First-principles data

crystal; symmetry; case; method; remark; result
unsupported 2-cation-layer HfO2 (100) slab cleaved from the cubic Fm-3m phase; -; bare, held to its symmetry; PBEsol on r2SCAN+rVV10 geometries; not checked against measurements; bulk energy difference ΔE, parent phase minus monoclinic (P21/c) phase 203.4 meV per cation
CHNH2 on Ru(10-11); -; -; r2SCAN+rVV10//rev-vdW-DF2; the same calculation in rev-vdW-DF2 missed its lab check; formation energy relative to CH4(g), NH3(g) and H2(g) 0.26 eV
reaction Cu(hfac)2* → Cu(hfac)* + hfac* on Al-terminated θ-CuAl2(001) precovered with 0.5 hfac per nm²; -; 1.83 nm² cell, hfac: hexafluoroacetylacetonate; harmonic transition-state theory on rev-vdW-DF2; "this method missed its lab check on clean surfaces' barriers; an adsorbed state may be short-lived; it may split as it lands; the surface itself rearranges; no saddle was found on the path; may be too fast, as any rise to the separated fragments isn't counted"; "decadic logarithm of the forward rate coefficient in s⁻¹ at 200 °C 13.0; decadic logarithm of the forward rate coefficient in s⁻¹ at 300 °C 13.1; decadic logarithm of the forward rate coefficient in s⁻¹ at 400 °C 13.1"
gaseous IrCp(PMe3); -; name: (cyclopentadienyl)(trimethylphosphine)iridium; ωB97M-V//ωB97X-D3(BJ); the singlet is spin-contaminated, so the true gap is probably about twice this; ΔE_elec(singlet − triplet) 0.21 eV
fluorine at the coincidence-lattice interface of molybdenum (110) with the nitrogen-terminated (111) face of TiN; -; one solute atom per 0.98 nm², matched at 14:13 surface cells, rotated by 0.8°, TiN strained by 0.2% and -2.7%; r2SCAN meta-GGA; "not checked against measurements; an idealized interface, with no sites tried inside the TiN; the fracture surfaces are metastable"; solute segregation energy to the free TiN fracture surface relative to a substitutional site in bulk Mo (negative if bound) -5.11 eV
interstitial O at the coincidence interface of Al3Sc(111) with O-terminated α-quartz SiO2(0001); -; one solute atom per 0.87 nm², matched at 3:4 surface cells, rotated by 30°, SiO2 strained by 1.7% and 1.7%; RPBE; "not checked against measurements; an idealized interface, with no sites tried inside the SiO2; the partner has distorted; a lower structure may exist"; most negative segregation energy from an interstitial site in bulk Al3Sc (negative if segregation is favoured) -1.99 eV
adsorbate-free Al(111); -; "C atom (in C5MoO5; bonded to O and Mo; one of 5 alike) of the adsorbed product of the step Mo(CO)6 → Mo(CO)5* + CO*, coverage 0.91 per nm²"; r2SCAN on r2SCAN+rVV10 geometries; the product may have lower forms; "C Bader charge (ground state) 0.78 e; Q_Bader of C (final state, incl. core-hole charge) 0.12 e; number of electrons gained by the adsorbate on core-hole formation from Bader analysis, which overestimates the charge transfer 0.96"
In2O3 (amorphous); -; "In atom (bonded to 4 O; 3.03 Å from the defect) at interstitial H (charge -1; as H on metal; nearest metals In at 1.7 Å, In at 2.0 Å, In at 3.0 Å, In at 3.1 Å and In at 3.1 Å)"; LAK on r2SCAN geometries; "such values missed their lab check, which had only other elements; a learned potential made the glass; usually not the lowest form at this charge; includes a lasting rearrangement of the glass"; ¹¹⁵In NMR quadrupolar coupling parameter C_Q -159 MHz
dissociation of adsorbed MoH into adsorbed Mo and H on Mo(321); -; -; r2SCAN+rVV10//rev-vdW-DF2; the same calculation in rev-vdW-DF2 missed its lab check; E_TS − E_IS, with the adsorbed reactant as initial state 0.15 eV
amorphous InGaZnO4 of low density (5.24 g/cm³); -; "O atom (neighbours Zn at 1.82 Å (which has 3 O), Ga at 1.88 Å (4 O), Zn at 1.90 Å (4 O); 2.99 Å from the defect) at an O vacancy (charge 0; the missing O was bonded to 2 Ga and 1 Zn; nearest metals Ga at 1.6 Å, Ga at 1.7 Å, Zn at 2.6 Å, Ga at 3.3 Å and Zn at 3.5 Å), 1 eV broadening, energy scale calibrated to ZnO's measured peak"; LAK with a full core hole on r2SCAN geometries; "such values missed their lab check; a learned potential made the glass"; "X-ray absorption onset E_onset at the O K edge (0.25 Mb criterion) 531.23 eV; centre of gravity of the oxygen K-edge X-ray absorption spectrum over 528–548 eV 538.70 eV; O K-edge XAS peak position (1st of 3 peaks) 535.1 eV; E_peak (O K-edge XAS, 2nd of 3 peaks) 537.0 eV; O K-edge XANES peak position (peak 3 of 3) 543.6 eV"
TiN(111), with a full layer of O in the places of the next N, and H on one O in three; -; "F atom (in F4S, which has no bond to the surface; bonded to S; one of 2 alike) of reacted SF6 (split into F4S (with no bond to the surface) and 2 × F (on Ti)), coverage 1.08 per nm²"; r2SCAN on r2SCAN+rVV10 geometries; "an idealized termination; other products may be lower; a charge-transfer final state, so the main line may lie higher"; "Q_Bader of F (final state, incl. core-hole charge) 0.01 e; number of electrons gained by the adsorbate on core-hole formation from Bader analysis, which overestimates the charge transfer 0.84"
Mo self-diffusion along the coincidence interface of Mo(110) with Ru(0001); -; matched at 15:16 surface cells, rotated by 24.7°, Ru strained by 3% and 0.9%; RPBE; "the same calculation in r2SCAN missed its lab check; an idealized interface; metastable, as the host can rebuild around the defect"; E^f_SIA (Mo) 2.97 eV
the reaction Rh(hfac)(CO)2* → Rh(CF3C(O)CC(CF3)O)(CO)2* + H* on Rh(111); -; hfac: hexafluoroacetylacetonate; optB88-vdW//rev-vdW-DF2; this method puts whole depositions too far uphill; reaction energy at infinite separation of the adsorbed species 0.41 eV
interstitial H in amorphous In-Ga-Zn oxide (In:Ga:Zn = 3:1:1); -; charge +1, as a hydroxyl whose O is bonded to In at 2.14 Å, In at 2.34 Å, In at 2.43 Å, with the next O 2.37 Å from H; r2SCAN meta-GGA; "a learned potential made the glass; this method's wavenumbers just missed their lab check"; "ω(O-H), harmonic stretch 3705 cm-1; r(O–H) 0.969 Å; net Bader charge of H 0.59 e"
β-Si3N4(0001) with 6.0 NH2/nm² and 6.0 NH/nm²; -; "band of the N-H stretch of hydrogen-bonded NH bonded to two Si (the higher in wavenumber of 2 such; one mode per cell) at the reacting site after the step N-H* + SiH2I2 → N-SiH2I* + HI, 1.5 nm² cell"; rev-vdW-DF2; "not checked against measurements; the product may have lower forms"; I_IR per cell (E ⊥ surface) 27 km/mol
ZrO2, tetragonal, S.G. P42/nmc, 6.25% of cation sites occupied by Ti; -; clamped to the polar phase's (001) plane at -2% biaxial strain, in its own lowest orientation, one quasi-random Zr30Ti2O64 cell; r2SCAN+rVV10; not checked against measurements; mean optical dielectric constant 5.14
wurtzite AlN; -; interstitial carbon atom, in its lowest form at each charge; DD-r2SCAN; not checked against measurements; "lowest of the three principal elastic dipole components, charge +1, Fermi level pinned to the VBM (positive = lattice dilation) 12.5 eV; elastic dipole P_mid (intermediate eigenvalue, positive for outward expansion of the crystal), charge +1, E_F = VBM 15.0 eV; P_max(q = +1, E_F = E_VBM), largest eigenvalue of the elastic dipole tensor (positive = expansion) 25.6 eV"
model SiOCH: methylated a-SiO2, 2.8 Si-CH3 nm⁻², 1.4 OH nm⁻²; -; reaction O-H* + Ta(NtBu)(NMe2)3 → O-Ta(NHtBu)(NMe2)3* (Ta(NtBu)(NMe2)3 = (tert-butylimido)tris(dimethylamido)tantalum), 1.45 nm² cell, gas at 10 Pa; transition-state theory on HSE06-D3(BJ)//r2SCAN+rVV10; "r2SCAN+rVV10 missed its lab check on sticking probabilities; one patch of a glass that a learned potential made; the product can fall back, so it assumes a further step that takes 1 s; the slab may have a lower form; with estimated vibrations"; "log10 of the site-normalised net rate (s⁻¹) at 150 °C, parallel reactions not considered 3.4; log10 of the site-normalised net rate (s⁻¹) at 250 °C, parallel reactions not considered 0.4; log10 of the site-normalised net rate (s⁻¹) at 350 °C, parallel reactions not considered -2.5; log10 of the site-normalised net rate (s⁻¹) at 450 °C, parallel reactions not considered -4.7"
single Ga adatom on a free-standing pristine GaS monolayer; -; where it lands, in a periodic sheet of 64 atoms; HSE06+rVV10 on r2SCAN+rVV10 geometries; -; "highest occupied molecular orbital (HOMO) energy with respect to the vacuum on the atom's side of the sheet -3.92 eV; lowest unoccupied level relative to vacuum on the atom side -3.37 eV"
free pair of neutral magnesium and antimony atoms; -; lowest electronic state found, head-on collision, by centre-of-mass energy; scalar-relativistic CCSD(T); not checked against measurements; "closest-approach distance at 1 eV 2.153 Å; closest-approach distance at 3 eV 1.955 Å; closest-approach distance at 10 eV 1.645 Å; closest-approach distance at 30 eV 1.322 Å; closest-approach distance at 100 eV 1.013 Å; closest-approach distance at 300 eV 0.776 Å"
adsorption system of SiH2Cl2 on hydroxylated TiO2(001) (anatase), 4.7 terminal OH nm^-2; -; coverage 0.78 per nm², intact; r2SCAN+rVV10; "partly dissociated, with a bond stretched by over 18%; the real surface's reconstruction is left out"; "closest bonding distance of adsorbate Cl to surface Ti 2.43 Å; closest bonding distance of adsorbate H to surface Ti 2.11 Å; closest bonding distance of adsorbate Si to surface O 1.65 Å; smallest H-acceptor separation among surface-donated O-H···Cl hydrogen bonds 2.50 Å; maximum change in Si–Cl bond length upon adsorption 0.471 Å; maximum change in Si–H bond length upon adsorption 0.070 Å"
gaseous AlH(NH2)2; -; name: diamidohydridoaluminium; r2SCAN-D4//ωB97X-D3(BJ); this method's mean absolute error is over its lab check's limit; vertical IP 8.89 eV
an isolated pair of neutral He and Pt atoms; -; lowest electronic state found, head-on collision, by centre-of-mass energy; scalar-relativistic ωB97M-V; "not checked against measurements; lacks spin-orbit coupling, which matters here"; "closest-approach distance at 1 eV 1.470 Å; closest-approach distance at 3 eV 1.289 Å; closest-approach distance at 10 eV 1.083 Å; closest-approach distance at 30 eV 0.884 Å; closest-approach distance at 100 eV 0.661 Å"
aqueous equilibrium [VF6]⁻ + F⁻ ⇌ [VF7]²⁻; -; -; DLPNO-CCSD(T)/CBS//B3LYP-D4 plus ωB97M-V/SMD solvation with no outer waters; "the same calculation in ωB97M-V/SMD missed its lab check; the method's mean absolute error on like measurements is 9.5 log units"; log₁₀ K_bind (25 °C) -6.8
H interstitial (H_i) near the interface, nitrided SiO2 on 4H-SiC polar faces; -; 2.1 Å into the 4H-SiC from interface 2, the C face, (000-1), of 4H-SiC against nitrided SiO2, bonded to 1 C at charge +1, bonded to 1 C at charge -1; HISS; "one site in one model; the same calculation in HSE06 missed its lab check"; disproportionation energy U_eff for 2 D^q → D^(q+1) + D^(q−1), q = 0 0.60 eV
Mo/WC(0001) (W-terminated, clean), single adatom; -; unreacted with the surface; RPBE; the same calculation in r2SCAN+rVV10 missed its lab check; adatom binding energy E_b, free-atom reference (positive = bound) 4.38 eV
hydroxylated monoclinic ZrO2(-111), with 4.5 bridging OH per nm²; -; reaction O-H* + Hf(MeCp)2Me(OMe) → O-Hf(MeCp)2(OMe)* + CH4 (Hf(MeCp)2Me(OMe) = methoxo(methyl)bis(methylcyclopentadienyl)hafnium), 1.33 nm² cell; rev-vdW-DF2//r2SCAN+rVV10; "r2SCAN+rVV10 missed its lab check on barriers; other bonds change too"; saddle-point energy relative to the isolated reactants -0.62 eV
the fcc Cu(111) / 3 atomic planes of hcp Ti(0001) / 7 atomic planes of N-terminated rock-salt TiN(111) / fcc Cu(111) junction; -; listed from the bottom up, matched at 13:9:9:13 surface cells, strained by up to 2.1%, each crystal's close-packed rows turned from the last one's by 14° then 0° then 14°, the two leads aligned; r2SCAN + Landauer transport; "this method missed its lab check on sharp joins of pure metals; an idealized interface"; "area-specific resistance 4.37 fΩ m²; mean reflection coefficient for electrons 83.0 %; Landauer–Büttiker conductance per unit area 0.1900 ×10¹⁵ S/m²"
tetragonal CuPZr4; P4/mcc; r2SCAN structure; r2SCAN with spin–orbit coupling + Boltzmann transport with a constant mean free path; the same calculation in r2SCAN missed its lab check; "apparent charge-carrier density from the modulus of the mean Hall constant at 295 K 4.31 ×10²² cm⁻³; Hall mobility at 295 K normalized to a 1 nm mean free path 0.820 cm2/V·s"
wurtzite GaN; -; pair made of a vacant gallium site and an interstitial hydrogen atom, charge 0, spin 1, about Cs symmetry, nucleus: Ga with 4 N at 1.89 to 1.98 Å, 4.7 Å from the atom with the most spin; r2SCAN on HSE06 geometries; -; "⁶⁹Ga quadrupole coupling constant -18.8 MHz; N↑ − N↓ in the atom's Voronoi cell 0.002 electrons"
otherwise H-passivated Si(001)-2×1 surface; -; "reaction Si2H5* → SiH* + SiH4(g) (elimination from an adsorbed fragment; the group's SiH3 leaves with one of its own H atoms) at the two atoms of one dimer (Si-Si2H5 and Si-H), 2.36 nm² cell"; HSE06-D3(BJ)//r2SCAN+rVV10; not checked against measurements; "activation energy barrier (E_a) 1.79 eV; activation energy of the reverse reaction starting from the adsorbed products 0.04 eV; energetic span of the reaction path, desorption included (largest rise from any state to a later one) 2.08 eV"
loss of one H atom from adsorbed NHNH to the Pt(111) surface, leaving NHN* and H*; -; -; optB88-vdW//rev-vdW-DF2; the same calculation in rev-vdW-DF2 missed its lab check; "E_TS − E_IS, with the adsorbed reactant as initial state 0.72 eV; apparent activation energy relative to the gas-phase reactant -0.79 eV"